TbRu2B2 (I4/mmm), -1.5% uniaxial strain along [110] / DFT-PBEsol / net spin moment 1.24 Bohr magnetons per atom
RbScCdF$_6$ (P312) / r²SCAN+SOC / volume 18.7 Å³ per atom
Zn$_7$S$_3$SeTe$_3$ (R3m) / DFT-HSE06 / CBM effective mass 0.16 m0
MgCd$_2$S$_3$ (P3m1) / DFT-PBEsol / lowest optical phonon frequency at Γ (imaginary shown as negative) 38.70 cm⁻¹ / Tr(κ$_L$)/3 at room temperature 10.29 W m⁻¹ K⁻¹ / in-plane (⊥ c) lattice thermal conductivity at room temperature 11.17 W m⁻¹ K⁻¹ / lattice thermal conductivity κ$_L$ along c at room temperature 8.541 W m⁻¹ K⁻¹ / isotopically pure lattice thermal conductivity κ$_{pure}$ at room temperature, averaged over x, y and z 10.63 W m⁻¹ K⁻¹
SrTiNb$_2$O$_8$ (C2/m) / DFT-PBEsol / CBM effective mass 1.30 m0
Ta$_5$Mo (P4/mmm) / DFT-r2SCAN / unit-cell parameter a 3.263 Å / lattice parameter c 9.902 Å / theoretical density 15.76 g cm⁻³ / average nearest-neighbor distance 2.815 Å / average distance from Mo to its 8 nearest neighbors 2.787 Å
Cu$_2$ZrTe$_3$ (C2/m), at 2 GPa / MACE-MPA-0 (machine-learned potential) (remark: without LO-TO splitting) / maximum zone-center phonon frequency (no LO-TO splitting) 201 cm⁻¹
NaLuO$_2$ (P6$_3$/mmc) / DFT-PBEsol (remark: without LO-TO splitting) / maximum zone-center phonon frequency (no LO-TO splitting) 504 cm⁻¹
WMoSi$_4$ (P4/mmm) / DFT-r2SCAN / volume 13.4 Å³ per atom
Li$_4$SrSb$_2$ (R$\bar{3}$m), +1.5% shear strain between [1-100] and [0001] / DFT (LDA) / calculated E$_g$ 0.57 eV
BaLuO$_6$Cl (P312) / MACE-MPA-0 (machine-learned potential) / lowest optical phonon frequency at Γ (imaginary shown as negative) -532.8 cm⁻¹
SrPb5Te6 (C2/m), at 1.5 GPa / PET-OMAD-S (machine-learned potential) / volume 32.8 Å³ per atom
Sr$_2$Y$_2$NaAgSe$_6$ (Amm2) / DFT-PBEsol / total (electronic + ionic) dielectric constant 18.4
HgHfF6 (R-3) / DFT-PBEsol / volume 18.5 Å³ per atom
BaLaZn$_2$Si$_2$ (P$\bar{3}$m1), +1% biaxial strain in the (0001) plane / SevenNet-l3i5 (machine-learned potential) / ΔE vs. the undeformed cell 1.480 meV atom⁻¹ / average in-plane stress (tensile positive) 0.946 GPa
Ni$_3$PdCd$_8$ (Pm$\bar{3}$m) / MS-PBEl (remark: doubtful) / electronic density of states near the Fermi level (within about 0.4 eV) 0.456 states/eV per atom